formula	space group	case	functional	remark	me* [m_0]	lab value
tetragonal TiHfSr2O6	#87	-	r²SCAN+rVV10	doubtful	0.83	-
hexagonal LiInO2 (lithium indium oxide)	#187	-	DFT-LDA	doubtful: the gap is so narrow that the bands may be inverted	0.13	-
trigonal Al3Sc2BN6	#156	-	DFT (PBE)	-	0.69	-
AlSiGeTaO8	I-4m2	-	DFT-LDA	-	0.90	-
nitratine (sodium nitrate)	#167	(11-20) plane strained biaxially by -1.5%	DFT-LDA	-	2.46	-
MgSiO3	Cm	at 10 GPa	DFT (PBEsol)	-	0.39	-
HfTiO4	Pmn21	at 20 GPa	SCAN	-	1.37	-
trigonal SnSi4C5	#156	-	GFN1-xTB (tight binding)	-	0.75	-
rhombohedral TaSbMo2O11	#160	-	PBE+D3(BJ)	doubtful	1.57	-
Sn3N4	P31c	-	DFT (PBEsol)	-	0.10	-
cubic TiHfSrPbO6	#216	-	DFT (PBE)	-	0.75	-
zinc-blende gallium phosphide	-	(110) plane strained biaxially by +2%	GLLB-SC	-	0.21	unstrained GaP (F-43m): electron mass 0.34 m_e (minimum on [100] axis, liquid-helium temperature)
Sc2LaAlO6	R3	-	DFT (PBE)	-	1.38	-
orthorhombic Ti2ZrHfO8	#21	(100) plane strained biaxially by -1%	GLLB-SC	doubtful	1.04	-
cubic perovskite CsCaF3	Pm-3m	-	DFT-LDA	-	0.44	-
alpha-BeCl2	Ibam	-2% biaxial strain in the (100) plane	GLLB-SC	-	0.65	-
monoclinic AlScYN3	#12	-	DFT (PBEsol)	-	0.27	-
orthorhombic Al2YScO6	#44	-	DFT (PBE)	-	1.50	-
rhombohedral PdCa4O6	#167	(0001)-plane biaxial strain: -3.6%, cell clamped out of plane	DFT (PBE)	-	1.69	-
monoclinic cesium dihydrogen phosphate	#11	-	DFT (PBE)	-	0.48	-
tetragonal Ga5P2As2Sb	#119	-	TPSS	-	0.06	-
monoclinic Ta2LaLuO8	#3	-	r2SCAN meta-GGA	-	2.02	-
monoclinic Pb6SeS5	#12	(010) plane strained biaxially by +1.5%	DFT (PBE)	-	0.16	-
monoclinic ZrGeO4 (zirconium germanate)	#13	-	DFT (PBE)	doubtful	1.41	-
W3MoS6Se2	Imm2	-	DFT-LDA	doubtful	0.56	-
GeZr2O6	Immm	-	r2SCAN meta-GGA	-	0.57	-
orthorhombic BiCuS2	#62	(001)-plane biaxial strain: +3.6%, cell clamped out of plane	RPBE	-	0.44	-
K4TeO5	P-1	-	DFT (PBE)	-	0.50	-
cubic SnSi3C4	#215	(111)-plane biaxial strain: +1%, cell clamped out of plane	DFT (PBE)	-	0.55	-
monoclinic Zn3MgO4	#6	-	GLLB-SC	-	0.30	-
14H-silicon carbide	#156	-0.8% [1-100] uniaxial strain	DFT (PBEsol)	-	0.45	unstrained SiC (phase not stated): electron mass 0.6 m_e (mean value)
tetragonal Sn3La2Na2O10	#139	-	DFT (PBEsol)	-	0.29	-